Relaxed structures from a DFT study of Ta on Au's site at the 1/2⟨110⟩ 60° dislocation in Au (Fm-3m)

They can include metastable forms and reference structures, such as a clean host or a free molecule. Learned potentials proposed many of the starting structures, and made any amorphous part.

The defect in the dipole's cell (Au629Ta), relaxed in PBEsol with the first 426 atoms held:
630
Lattice="43.9403 0 -0.7218 1.2405 28.2963 0.7132 0 0 8.6613" pbc="T T T"
Au 30.898 0.944 -0.379
Au 36.045 0.956 -0.277
Au 27.482 3.318 -0.309
Au 32.586 3.256 -0.284
Au 22.343 3.484 -0.265
Au 42.462 10.467 -0.264
Au 44.093 12.923 -0.321
Au 37.706 3.279 -0.156
Au 29.203 5.614 -0.243
Au 34.266 5.583 -0.192
Au 24.117 5.735 -0.234
Au 30.933 7.942 -0.177
Au 25.957 8.037 -0.189
Au 40.888 8.031 -0.162
Au 37.557 10.347 -0.157
Au 39.202 12.779 -0.186
Au 40.848 15.215 -0.201
Au 42.473 17.647 -0.219
Au 41.219 1.049 -0.068
Au 39.33 5.637 -0.109
Au 35.922 7.942 -0.146
Au 32.637 10.303 -0.128
Au 27.719 10.375 -0.126
Au 29.42 12.727 -0.066
Au 34.316 12.698 -0.105
Au 35.974 15.122 -0.09
Au 37.597 17.567 -0.061
Au 42.842 3.41 -0.025
Au 31.095 15.093 -0.016
Au 32.749 17.485 0.031
Au 39.181 20.022 -0.03
Au 34.386 19.933 0.081
Au 32.21 22.332 0.143
Au 37.485 22.38 0.122
Au 33.931 24.628 0.185
Au 3.418 10.666 0.269
Au 39.146 24.696 0.317
Au 30.442 26.945 0.264
Au 35.608 26.94 0.29
Au 1.867 8.208 0.388
Au 1.799 15.387 0.369
Au 40.818 26.998 0.543
Au 42.774 22.468 0.58
Au 0.494 5.775 0.713
Au 44.384 24.811 0.692
Au 2.457 1.239 0.805
Au 4.097 3.591 0.917
Au 33.466 0.942 1.093
Au 28.332 0.979 1.065
Au 7.662 1.351 1.085
Au 30.035 3.273 1.136
Au 35.143 3.259 1.212
Au 24.919 3.391 1.15
Au 19.751 3.582 1.217
Au 31.735 5.588 1.218
Au 26.666 5.664 1.198
Au 21.545 5.822 1.233
Au 5.761 5.899 1.224
Au 43.357 8.107 1.224
Au 40.011 10.398 1.245
Au 41.647 12.837 1.196
Au 43.294 15.285 1.17
Au 38.634 0.983 1.28
Au 9.334 3.659 1.262
Au 14.542 3.7 1.284
Au 36.798 5.597 1.295
Au 16.305 5.97 1.303
Au 33.429 7.931 1.283
Au 28.44 7.978 1.257
Au 38.409 7.977 1.301
Au 23.492 8.119 1.263
Au 18.646 8.322 1.307
Au 30.175 10.324 1.317
Au 35.1 10.313 1.308
Au 36.76 12.731 1.304
Au 38.409 15.168 1.304
Au 40.026 17.601 1.315
Au 41.597 20.023 1.274
Au 43.805 1.14 1.448
Au 40.27 3.332 1.357
Au 41.872 5.698 1.374
Au 11.007 5.981 1.366
Au 9.122 8.33 1.445
Au 13.89 8.419 1.369
Au 31.869 12.694 1.362
Au 33.537 15.089 1.395
Au 35.174 17.517 1.433
Au 10.721 10.801 1.496
Au 36.775 19.988 1.486
Au 4.005 22.616 1.545
Au 2.067 27.171 1.468
Au 5.866 10.718 1.619
Au 7.485 13.149 1.627
Au 9.132 15.587 1.625
Au 32.012 19.907 1.557
Au 7.477 20.34 1.625
Au 34.857 22.341 1.558
Au 31.326 24.63 1.641
Au 5.604 24.982 1.56
Au 7.237 27.334 1.633
Au 4.296 8.295 1.67
Au 4.246 15.476 1.737
Au 5.88 17.917 1.686
Au 2.531 20.204 1.712
Au 40.108 22.419 1.679
Au 36.535 24.66 1.654
Au 33.023 26.926 1.703
Au 0.971 10.565 1.813
Au 2.598 13.026 1.765
Au 0.98 17.745 1.847
Au 38.207 26.967 1.826
Au 41.772 24.726 1.986
Au 43.414 27.073 2.108
Au 1.488 3.501 2.22
Au 3.093 5.848 2.314
Au 5.052 1.319 2.366
Au 30.898 0.944 2.508
Au 36.045 0.956 2.61
Au 10.262 1.38 2.627
Au 27.482 3.318 2.578
Au 32.586 3.256 2.603
Au 22.343 3.484 2.622
Au 6.723 3.623 2.591
Au 29.203 5.614 2.644
Au 42.462 10.467 2.623
Au 44.093 12.923 2.566
Au 44.024 20.101 2.555
Au 37.706 3.279 2.731
Au 11.938 3.695 2.737
Au 17.148 3.66 2.698
Au 34.266 5.583 2.695
Au 24.117 5.735 2.653
Au 18.942 5.908 2.709
Au 30.933 7.942 2.711
Au 35.922 7.942 2.741
Au 25.957 8.037 2.698
Au 40.888 8.031 2.725
Au 21.054 8.219 2.725
Au 37.557 10.347 2.73
Au 39.202 12.779 2.701
Au 40.848 15.215 2.687
Au 42.473 17.647 2.668
Au 41.219 1.049 2.819
Au 39.33 5.637 2.779
Au 8.383 5.939 2.796
Au 13.651 5.997 2.784
Au 11.514 8.386 2.846
Au 16.263 8.397 2.781
Au 32.637 10.303 2.759
Au 27.719 10.375 2.761
Au 29.42 12.727 2.821
Au 34.316 12.698 2.782
Au 35.974 15.122 2.797
Au 37.597 17.567 2.826
Au 42.842 3.41 2.863
Au 13.146 10.839 2.897
Au 31.095 15.093 2.871
Au 32.749 17.485 2.918
Au 39.181 20.022 2.857
Au 1.439 22.538 2.922
Au 3.031 24.902 2.941
Au 6.713 8.3 2.967
Au 8.297 10.752 2.992
Au 9.92 13.196 3.019
Au 34.386 19.933 2.969
Au 32.21 22.332 3.03
Au 37.485 22.38 3.009
Au 6.548 22.679 3.028
Au 4.653 27.264 2.984
Au 5.044 13.1 3.134
Au 6.69 15.538 3.118
Au 8.333 17.971 3.086
Au 4.998 20.283 3.091
Au 33.931 24.628 3.072
Au 8.168 25.039 3.072
Au 3.418 10.666 3.156
Au 3.428 17.845 3.199
Au 39.146 24.696 3.204
Au 30.442 26.945 3.151
Au 35.608 26.94 3.177
Au 9.827 27.364 3.191
Au 1.867 8.208 3.275
Au 1.799 15.387 3.256
Au 40.818 26.998 3.43
Au 42.774 22.468 3.467
Au 0.494 5.775 3.6
Au 44.384 24.811 3.579
Au 2.457 1.239 3.692
Au 4.097 3.591 3.804
Au 33.466 0.942 3.98
Au 28.332 0.979 3.952
Au 7.662 1.351 3.972
Au 30.035 3.273 4.023
Au 24.919 3.391 4.037
Au 35.143 3.259 4.099
Au 19.751 3.582 4.104
Au 9.334 3.659 4.149
Au 31.735 5.588 4.105
Au 26.666 5.664 4.085
Au 21.545 5.822 4.12
Au 5.761 5.899 4.111
Au 28.44 7.978 4.144
Au 43.357 8.107 4.111
Au 40.011 10.398 4.132
Au 41.647 12.837 4.083
Au 43.294 15.285 4.057
Au 38.634 0.983 4.167
Au 40.27 3.332 4.244
Au 14.542 3.7 4.171
Au 36.798 5.597 4.182
Au 16.305 5.97 4.191
Au 33.429 7.931 4.17
Au 38.409 7.977 4.188
Au 23.492 8.119 4.15
Au 18.646 8.322 4.194
Au 30.175 10.324 4.204
Au 35.1 10.313 4.195
Au 31.869 12.694 4.249
Au 36.76 12.731 4.191
Au 38.409 15.168 4.191
Au 40.026 17.601 4.202
Au 41.597 20.023 4.161
Au 43.805 1.14 4.335
Au 41.872 5.698 4.261
Au 11.007 5.981 4.253
Au 9.122 8.33 4.332
Au 13.89 8.419 4.257
Au 33.537 15.089 4.282
Au 35.174 17.517 4.32
Au 10.721 10.801 4.383
Au 32.012 19.907 4.444
Au 36.775 19.988 4.373
Au 34.857 22.341 4.445
Au 4.005 22.616 4.433
Au 5.604 24.982 4.447
Au 2.067 27.171 4.355
Au 5.866 10.718 4.506
Au 7.485 13.149 4.514
Au 9.132 15.587 4.512
Au 7.477 20.34 4.512
Au 31.326 24.63 4.528
Au 36.535 24.66 4.541
Au 7.237 27.334 4.52
Au 4.296 8.295 4.557
Au 4.246 15.476 4.624
Au 5.88 17.917 4.573
Au 2.531 20.204 4.599
Au 40.108 22.419 4.566
Au 33.023 26.926 4.59
Au 0.971 10.565 4.7
Au 2.598 13.026 4.652
Au 0.98 17.745 4.734
Au 38.207 26.968 4.713
Au 41.772 24.726 4.873
Au 43.414 27.073 4.996
Au 1.488 3.501 5.107
Au 3.093 5.848 5.201
Au 5.052 1.319 5.253
Au 30.898 0.944 5.395
Au 44.024 20.101 5.442
Au 36.045 0.956 5.497
Au 10.262 1.38 5.514
Au 27.482 3.318 5.465
Au 32.586 3.256 5.49
Au 22.343 3.484 5.51
Au 6.723 3.623 5.478
Au 29.203 5.614 5.531
Au 24.117 5.735 5.54
Au 42.462 10.467 5.51
Au 44.093 12.923 5.453
Au 37.706 3.279 5.618
Au 11.938 3.695 5.624
Au 17.148 3.66 5.586
Au 34.266 5.583 5.582
Au 18.942 5.908 5.596
Au 30.933 7.942 5.598
Au 35.922 7.942 5.628
Au 25.957 8.037 5.586
Au 40.888 8.031 5.612
Au 21.054 8.219 5.612
Au 32.637 10.303 5.647
Au 37.557 10.347 5.617
Au 27.719 10.375 5.648
Au 39.202 12.779 5.588
Au 40.848 15.215 5.574
Au 42.473 17.647 5.555
Au 41.219 1.049 5.706
Au 39.33 5.637 5.666
Au 8.383 5.94 5.683
Au 13.651 5.997 5.671
Au 11.514 8.386 5.733
Au 16.263 8.397 5.668
Au 29.42 12.727 5.709
Au 34.316 12.698 5.669
Au 35.974 15.122 5.685
Au 37.597 17.567 5.713
Au 39.181 20.022 5.744
Au 42.842 3.41 5.75
Au 13.145 10.839 5.784
Au 31.095 15.093 5.758
Au 32.749 17.485 5.805
Au 1.439 22.538 5.809
Au 3.031 24.902 5.828
Au 6.713 8.3 5.855
Au 8.297 10.752 5.879
Au 9.92 13.196 5.906
Au 34.386 19.933 5.856
Au 32.21 22.332 5.917
Au 37.485 22.38 5.896
Au 6.548 22.679 5.916
Au 4.653 27.264 5.871
Au 3.418 10.666 6.043
Au 5.044 13.1 6.021
Au 6.69 15.538 6.005
Au 8.333 17.971 5.973
Au 4.998 20.283 5.978
Au 33.931 24.628 5.959
Au 8.168 25.039 5.959
Au 30.442 26.945 6.038
Au 1.799 15.387 6.143
Au 3.428 17.845 6.086
Au 39.146 24.696 6.091
Au 35.608 26.94 6.064
Au 9.827 27.364 6.078
Au 1.867 8.208 6.162
Au 40.818 26.998 6.317
Au 42.774 22.468 6.354
Au 0.494 5.775 6.487
Au 44.384 24.811 6.466
Au 2.457 1.239 6.579
Au 4.097 3.591 6.692
Au 28.332 0.979 6.839
Au 33.466 0.942 6.867
Au 7.662 1.351 6.859
Au 30.035 3.273 6.91
Au 24.919 3.391 6.925
Au 43.294 15.285 6.944
Au 35.143 3.259 6.987
Au 19.751 3.582 6.991
Au 9.334 3.659 7.037
Au 31.735 5.588 6.992
Au 26.666 5.664 6.973
Au 21.545 5.822 7.007
Au 5.761 5.899 6.998
Au 28.44 7.978 7.031
Au 23.492 8.119 7.038
Au 43.357 8.107 6.999
Au 40.011 10.398 7.019
Au 41.647 12.837 6.971
Au 41.597 20.023 7.048
Au 38.634 0.983 7.053
Au 40.27 3.332 7.131
Au 14.542 3.7 7.058
Au 36.798 5.597 7.069
Au 41.872 5.698 7.149
Au 11.007 5.981 7.14
Au 16.305 5.97 7.078
Au 33.429 7.931 7.057
Au 38.409 7.977 7.075
Au 18.646 8.322 7.081
Au 13.89 8.419 7.144
Au 30.175 10.324 7.091
Au 35.1 10.313 7.083
Au 31.869 12.694 7.136
Au 36.76 12.731 7.079
Au 38.409 15.168 7.079
Au 40.026 17.601 7.09
Au 43.805 1.14 7.223
Au 9.122 8.33 7.219
Au 33.537 15.089 7.17
Au 35.174 17.517 7.208
Au 2.067 27.171 7.242
Au 10.721 10.801 7.27
Au 32.012 19.907 7.332
Au 36.775 19.988 7.26
Au 34.857 22.341 7.333
Au 4.005 22.616 7.32
Au 5.604 24.982 7.334
Au 4.296 8.295 7.444
Au 5.866 10.718 7.393
Au 7.485 13.149 7.402
Au 9.132 15.587 7.399
Au 7.477 20.34 7.399
Au 31.326 24.63 7.415
Au 36.535 24.66 7.429
Au 7.237 27.334 7.407
Au 2.598 13.026 7.539
Au 4.246 15.476 7.511
Au 5.88 17.917 7.461
Au 2.531 20.204 7.486
Au 40.108 22.419 7.454
Au 33.023 26.926 7.478
Au 0.971 10.565 7.586
Au 0.98 17.745 7.621
Au 38.207 26.967 7.601
Au 41.772 24.726 7.76
Au 43.414 27.073 7.883
Au 1.488 3.502 7.994
Au 5.052 1.319 8.14
Au 3.093 5.848 8.088
Au 44.024 20.101 8.33
Au 10.262 1.38 8.401
Au 6.723 3.623 8.365
Au 11.938 3.695 8.511
Au 17.148 3.66 8.472
Au 18.942 5.908 8.483
Au 21.054 8.219 8.499
Au 8.383 5.939 8.569
Au 13.651 5.997 8.558
Au 11.514 8.386 8.62
Au 16.263 8.397 8.555
Au 6.713 8.3 8.741
Au 13.146 10.839 8.671
Au 1.439 22.538 8.695
Au 3.031 24.902 8.715
Au 8.297 10.752 8.766
Au 9.92 13.196 8.793
Au 6.548 22.679 8.802
Au 8.168 25.039 8.846
Au 4.653 27.264 8.757
Au 5.044 13.1 8.908
Au 6.69 15.538 8.892
Au 8.333 17.971 8.86
Au 4.998 20.283 8.865
Au 3.428 17.845 8.973
Au 9.827 27.364 8.965
Au 25.763 1.051 -0.359
Au 20.598 1.245 -0.285
Au 24.54 12.89 -0.034
Au 26.215 15.23 0.036
Au 21.35 15.457 0.076
Au 27.9 17.571 0.1
Au 23.077 17.761 0.143
Au 29.634 19.939 0.146
Au 24.83 20.122 0.202
Ta 19.927 20.291 0.219
Au 26.924 22.434 0.22
Au 28.718 24.679 0.231
Au 21.718 22.568 0.27
Au 23.516 24.85 0.304
Au 25.271 27.098 0.326
Au 20.11 27.291 0.396
Au 23.181 1.142 1.117
Au 18.012 1.335 1.192
Au 12.848 1.399 1.216
Au 25.275 10.452 1.324
Au 20.418 10.67 1.359
Au 15.574 10.832 1.417
Au 26.976 12.796 1.393
Au 22.107 13.005 1.429
Au 12.357 13.235 1.534
Au 17.241 13.2 1.472
Au 28.652 15.142 1.456
Au 23.785 15.332 1.506
Au 18.918 15.556 1.533
Au 30.322 17.502 1.511
Au 14.024 15.636 1.565
Au 25.483 17.675 1.574
Au 20.617 17.918 1.592
Au 10.789 18.008 1.619
Au 15.719 18.011 1.604
Au 27.246 20.023 1.622
Au 22.365 20.213 1.646
Au 12.459 20.393 1.638
Au 17.475 20.358 1.641
Au 29.556 22.366 1.626
Au 9.08 22.723 1.625
Au 24.32 22.517 1.69
Au 19.22 22.629 1.695
Au 14.135 22.739 1.706
Au 26.113 24.761 1.71
Au 10.732 25.063 1.704
Au 27.856 27.006 1.733
Au 20.949 24.941 1.771
Au 15.84 25.062 1.785
Au 22.685 27.196 1.806
Au 12.408 27.381 1.823
Au 17.544 27.35 1.856
Au 25.762 1.049 2.529
Au 20.598 1.246 2.601
Au 15.429 1.391 2.655
Au 22.842 10.555 2.78
Au 17.997 10.771 2.829
Au 24.54 12.89 2.853
Au 19.677 13.117 2.893
Au 14.798 13.237 2.944
Au 26.217 15.229 2.924
Au 21.353 15.453 2.965
Au 11.575 15.624 3.033
Au 16.469 15.603 2.992
Au 27.9 17.573 2.989
Au 23.051 17.79 3.033
Au 13.252 18.024 3.05
Au 29.64 19.94 3.029
Au 18.158 17.943 3.066
Au 24.836 20.125 3.09
Au 19.931 20.293 3.075
Au 9.96 20.377 3.067
Au 14.956 20.39 3.096
Au 26.925 22.434 3.106
Au 11.611 22.74 3.113
Au 28.719 24.679 3.118
Au 21.779 22.619 3.173
Au 16.68 22.715 3.157
Au 23.533 24.863 3.191
Au 18.395 25.011 3.226
Au 13.288 25.07 3.202
Au 25.272 27.1 3.213
Au 20.108 27.292 3.28
Au 14.978 27.384 3.298
Au 23.183 1.144 4.005
Au 18.014 1.332 4.08
Au 12.849 1.401 4.103
Au 25.274 10.454 4.212
Au 20.419 10.67 4.246
Au 15.572 10.829 4.304
Au 26.977 12.795 4.28
Au 22.111 12.999 4.318
Au 28.654 15.141 4.342
Au 12.356 13.234 4.421
Au 17.239 13.193 4.361
Au 23.782 15.343 4.389
Au 18.921 15.534 4.423
Au 30.325 17.503 4.398
Au 14.021 15.633 4.452
Au 25.474 17.681 4.457
Au 20.615 17.895 4.491
Au 10.791 18.008 4.505
Au 15.702 18.011 4.494
Au 27.262 20.024 4.508
Au 22.392 20.223 4.55
Au 12.447 20.393 4.525
Au 17.455 20.355 4.544
Au 29.558 22.364 4.513
Au 9.08 22.722 4.512
Au 24.343 22.519 4.58
Au 14.147 22.738 4.588
Au 19.22 22.667 4.602
Au 26.122 24.765 4.599
Au 10.73 25.064 4.591
Au 27.86 27.008 4.621
Au 20.949 24.959 4.66
Au 15.845 25.057 4.669
Au 22.688 27.202 4.695
Au 12.407 27.383 4.71
Au 17.538 27.365 4.741
Au 25.762 1.05 5.416
Au 20.598 1.246 5.489
Au 15.43 1.389 5.548
Au 22.843 10.552 5.671
Au 17.997 10.77 5.717
Au 24.539 12.895 5.739
Au 19.678 13.113 5.783
Au 14.798 13.237 5.832
Au 26.217 15.231 5.809
Au 21.352 15.46 5.852
Au 11.576 15.625 5.921
Au 16.47 15.606 5.88
Au 27.899 17.574 5.87
Au 23.05 17.792 5.924
Au 18.161 17.945 5.92
Au 13.252 18.024 5.941
Au 29.641 19.941 5.924
Au 24.836 20.124 5.975
Au 19.929 20.309 6.027
Au 9.961 20.378 5.96
Au 14.956 20.389 5.981
Au 26.926 22.434 5.995
Au 21.783 22.621 6.027
Au 11.612 22.74 5.998
Au 16.68 22.717 6.047
Au 28.721 24.679 6.006
Au 23.535 24.865 6.08
Au 18.394 25.016 6.113
Au 13.289 25.071 6.087
Au 25.274 27.1 6.101
Au 20.109 27.29 6.172
Au 14.976 27.387 6.183
Au 23.181 1.14 6.893
Au 18.013 1.334 6.967
Au 12.848 1.4 6.99
Au 25.275 10.455 7.098
Au 20.419 10.668 7.133
Au 15.573 10.831 7.192
Au 26.976 12.797 7.167
Au 22.107 13.008 7.202
Au 17.24 13.199 7.249
Au 28.653 15.143 7.229
Au 12.357 13.235 7.308
Au 23.785 15.337 7.273
Au 14.026 15.637 7.341
Au 18.918 15.554 7.313
Au 30.322 17.503 7.285
Au 25.484 17.676 7.339
Au 20.615 17.928 7.393
Au 10.789 18.008 7.393
Au 15.721 18.014 7.383
Au 27.246 20.022 7.394
Au 12.46 20.393 7.412
Au 17.474 20.365 7.445
Au 29.556 22.365 7.401
Au 9.08 22.723 7.399
Au 22.367 20.223 7.454
Au 24.322 22.518 7.471
Au 19.217 22.641 7.504
Au 14.138 22.739 7.47
Au 26.116 24.76 7.488
Au 20.95 24.94 7.548
Au 10.732 25.063 7.478
Au 27.857 27.006 7.508
Au 15.839 25.064 7.551
Au 22.684 27.196 7.584
Au 12.408 27.381 7.597
Au 17.545 27.351 7.629
Au 15.431 1.384 8.433
Au 22.842 10.557 8.555
Au 17.997 10.771 8.603
Au 19.676 13.115 8.668
Au 14.797 13.237 8.719
Au 11.576 15.624 8.808
Au 16.476 15.616 8.766
Au 13.251 18.023 8.825
Au 18.195 18.001 8.826
Au 9.966 20.379 8.843
Au 14.959 20.387 8.87
Au 11.61 22.741 8.885
Au 16.641 22.739 8.936
Au 18.396 25.007 9.001
Au 13.29 25.069 8.975
Au 14.976 27.385 9.071

The defect in the perfect supercell (Au242Ta), relaxed in PBEsol with the first 39 atoms held:
243
Lattice="22.5026 0 1.4436 12.5015 21.2157 1.4436 0 0 8.6613" pbc="T T T"
Au 7.501 7.072 1.444
Au 9.168 9.429 1.444
Au 8.334 4.715 2.887
Au 10.001 7.072 2.887
Au 6.667 9.429 2.887
Au 11.668 9.429 2.887
Au 18.336 11.787 2.887
Au 23.336 11.787 2.887
Au 20.002 14.144 2.887
Au 21.669 16.501 2.887
Au 7.501 7.072 4.331
Au 9.168 9.429 4.331
Au 20.836 11.787 4.331
Au 25.836 11.787 4.331
Au 22.503 14.144 4.331
Au 8.334 4.715 5.774
Au 10.001 7.072 5.774
Au 6.667 9.429 5.774
Au 11.668 9.429 5.774
Au 18.336 11.787 5.774
Au 23.336 11.787 5.774
Au 20.002 14.144 5.774
Au 21.669 16.501 5.774
Au 7.501 7.072 7.218
Au 9.168 9.429 7.218
Au 20.836 11.787 7.218
Au 25.836 11.787 7.218
Au 22.503 14.144 7.218
Au 8.334 4.715 8.661
Au 10.001 7.072 8.661
Au 6.667 9.429 8.661
Au 11.668 9.429 8.661
Au 18.336 11.787 8.661
Au 23.336 11.787 8.661
Au 20.002 14.144 8.661
Au 21.669 16.501 8.661
Au 20.836 11.787 10.105
Au 25.836 11.787 10.105
Au 22.503 14.144 10.105
Au 2.494 -0.001 1.446
Au 7.502 0.001 1.438
Au 12.507 0.002 1.444
Au 17.542 -0.001 1.427
Au 19.186 2.325 1.428
Au 4.169 2.353 1.44
Au 9.166 2.357 1.445
Au 14.163 2.356 1.446
Au 5.835 4.712 1.443
Au 10.834 4.712 1.443
Au 15.834 4.719 1.448
Au 12.502 7.07 1.443
Au 17.504 7.067 1.443
Au 14.169 9.429 1.442
Au 10.836 11.787 1.442
Au 15.835 11.788 1.442
Au 12.499 14.152 1.444
Au 14.169 16.499 1.45
Au 5.011 -0.001 2.889
Au 9.996 0.001 2.883
Au 15.009 0.003 2.885
Au 20.01 -0.001 2.854
Au 1.682 2.353 2.887
Au 6.662 2.355 2.888
Au 11.667 2.355 2.888
Au 16.675 2.353 2.88
Au 21.686 2.374 2.906
Au 3.336 4.713 2.886
Au 13.334 4.712 2.888
Au 18.337 4.71 2.887
Au 23.341 4.719 2.886
Au 5.002 7.07 2.887
Au 15 7.072 2.888
Au 20.001 7.073 2.885
Au 25.005 7.073 2.886
Au 16.668 9.431 2.885
Au 21.67 9.43 2.886
Au 26.671 9.43 2.887
Au 8.336 11.787 2.887
Au 13.335 11.787 2.884
Au 28.338 11.788 2.888
Au 10.004 14.144 2.885
Au 15.003 14.144 2.888
Au 25.003 14.148 2.887
Au 30.004 14.146 2.887
Au 11.668 16.508 2.89
Au 16.669 16.504 2.891
Au 26.67 16.508 2.887
Au 31.67 16.507 2.886
Au 13.328 18.865 2.885
Au 18.337 18.861 2.892
Au 23.336 18.861 2.887
Au 28.345 18.865 2.884
Au 33.318 18.888 2.874
Au 7.507 0 4.335
Au 12.491 0.001 4.329
Au 17.511 0 4.325
Au 22.493 0.001 4.337
Au 4.164 2.353 4.335
Au 9.165 2.356 4.329
Au 14.176 2.352 4.329
Au 19.173 2.352 4.328
Au 5.834 4.711 4.33
Au 10.832 4.713 4.33
Au 15.839 4.709 4.329
Au 20.83 4.727 4.33
Au 12.501 7.07 4.33
Au 17.499 7.077 4.33
Au 22.504 7.075 4.331
Au 14.168 9.431 4.33
Au 19.168 9.428 4.331
Au 24.17 9.43 4.331
Au 10.836 11.788 4.33
Au 15.836 11.785 4.331
Au 12.505 14.139 4.331
Au 17.503 14.146 4.331
Au 27.502 14.146 4.33
Au 14.165 16.507 4.332
Au 19.171 16.503 4.332
Au 24.169 16.505 4.331
Au 29.166 16.498 4.331
Au 15.827 18.864 4.332
Au 20.839 18.861 4.332
Au 25.839 18.864 4.327
Au 30.822 18.84 4.353
Au 4.995 -0.001 5.774
Au 10 0 5.78
Au 15.008 0.002 5.772
Au 19.995 0.001 5.808
Au 1.658 2.351 5.778
Au 6.667 2.355 5.774
Au 11.666 2.355 5.77
Au 16.676 2.351 5.777
Au 21.684 2.377 5.753
Au 3.333 4.708 5.775
Au 13.335 4.712 5.771
Au 18.336 4.708 5.771
Au 23.34 4.718 5.774
Au 5 7.069 5.775
Au 15.001 7.072 5.773
Au 20 7.072 5.777
Au 25.004 7.07 5.775
Au 16.669 9.429 5.777
Au 21.668 9.429 5.775
Au 26.669 9.427 5.774
Au 8.335 11.786 5.775
Au 13.336 11.785 5.777
Au 28.336 11.786 5.774
Au 10.003 14.143 5.777
Au 15.003 14.144 5.773
Au 25.002 14.146 5.774
Au 30.003 14.142 5.774
Au 11.667 16.506 5.775
Au 16.67 16.504 5.774
Au 26.667 16.503 5.775
Au 31.677 16.489 5.775
Au 13.329 18.863 5.783
Au 18.336 18.861 5.773
Au 23.341 18.861 5.774
Au 28.322 18.864 5.775
Au 33.333 18.864 5.777
Au 14.995 21.213 5.777
Au 7.495 -0.001 7.221
Au 12.51 0.001 7.216
Au 17.537 0.006 7.235
Au 22.463 0.002 7.235
Au 19.189 2.328 7.232
Au 4.167 2.353 7.218
Au 9.168 2.356 7.217
Au 14.163 2.356 7.211
Au 5.833 4.711 7.218
Au 10.835 4.712 7.216
Au 15.834 4.718 7.212
Au 20.837 4.709 7.219
Au 12.501 7.07 7.217
Au 17.505 7.064 7.218
Au 22.503 7.07 7.219
Au 14.169 9.428 7.219
Au 19.168 9.429 7.219
Au 24.169 9.429 7.217
Au 10.835 11.786 7.218
Au 15.835 11.787 7.219
Au 12.5 14.149 7.218
Au 17.501 14.146 7.218
Au 27.502 14.144 7.218
Au 14.17 16.498 7.214
Au 19.169 16.504 7.218
Au 24.168 16.505 7.218
Au 29.166 16.498 7.219
Au 30.82 18.842 7.199
Au 15.841 18.86 7.216
Au 20.837 18.86 7.216
Au 25.834 18.863 7.222
Au 4.992 0 8.664
Au 10.007 0.001 8.658
Au 15.015 0.003 8.66
Ta 20.003 0 8.662
Au 21.649 2.328 8.666
Au 1.663 2.352 8.66
Au 6.671 2.355 8.661
Au 11.666 2.356 8.661
Au 16.644 2.378 8.661
Au 3.332 4.71 8.66
Au 13.335 4.713 8.66
Au 18.338 4.703 8.662
Au 23.336 4.712 8.66
Au 5.001 7.069 8.661
Au 15.002 7.071 8.661
Au 20.003 7.071 8.662
Au 25.008 7.077 8.662
Au 16.671 9.426 8.661
Au 21.669 9.429 8.661
Au 26.674 9.436 8.662
Au 8.335 11.787 8.662
Au 13.334 11.79 8.661
Au 28.341 11.793 8.662
Au 10.001 14.145 8.661
Au 15.002 14.145 8.662
Au 25.003 14.148 8.662
Au 30.007 14.149 8.663
Au 11.665 16.513 8.662
Au 16.669 16.504 8.663
Au 26.671 16.507 8.663
Au 31.67 16.509 8.664
Au 13.36 18.838 8.663
Au 18.338 18.86 8.662
Au 23.333 18.861 8.662
Au 28.34 18.865 8.663
Au 33.321 18.891 8.677
Au 14.989 21.213 8.663
Au 20.837 4.708 10.103
Au 22.501 7.068 10.104
Au 19.169 9.43 10.104
Au 24.168 9.427 10.104
Au 17.502 14.146 10.105
Au 27.5 14.142 10.105
Au 19.168 16.504 10.107
Au 24.17 16.505 10.105
Au 29.17 16.505 10.106
Au 15.841 18.861 10.112
Au 20.836 18.86 10.106
Au 25.836 18.864 10.105
Au 30.858 18.888 10.101
Au 34.97 21.21 11.532
